Computed values

compound; system; theory; remark; ¹⁷O quadrupole coupling C_Q (eQV_zz/h) [MHz]
amorphous ternary oxide containing gallium and zinc in a mole ratio of 5 to 1; "O atom (bonded to 2 Ga and 1 Zn; 2.06 Å from the defect) at an O vacancy holding two H (charge +2; as one H on metal and a hydroxyl; the missing O was bonded to 3 Ga; nearest metals Ga at 1.8 Å, Ga at 1.9 Å, Ga at 2.2 Å, Ga at 3.4 Å and Ga at 3.7 Å)"; HSE06 on r²SCAN geometries; "such values missed their lab check; a learned potential made the glass"; -3.90